Calculated properties

[HSE06] MnAgZnIn (P4mm), -0.75% uniaxial strain along [110] (remark: doubtful: it relaxed to a cell whose proportions differ from the given one's by over 8%): lowest optical phonon at the zone centre (negative if imaginary) = 68.24 cm⁻¹
[rev-vdW-DF2] Pt8Ti (I4/mmm) (remark: doubtful: it includes the strain energy of another functional's geometry): formation energy = -0.46 eV/atom
[r²SCAN+rVV10] Ti6FeRuRh4 (I4/mmm): volume = 14.2 Å³/atom
[HSE06] NbYS4 (C2/c): calculated band gap = 0.96 eV
[HISS] MoTa5 (C2/m): density of states within about 0.2 eV of the Fermi level = 0.724 states/eV per atom
[rVV10] Mn2SnS6 (P-3m1): volume = 20.0 Å³/atom
[r2SCAN] Mg3Ba3Sb2AsH3 (R3): formation energy = -0.94 eV/atom
[PBEsol] In2P2S2Te5Se (P1), +1% uniaxial strain along [010], other dimensions held (remark: without LO-TO splitting): highest zone-center phonon frequency = 505 cm-1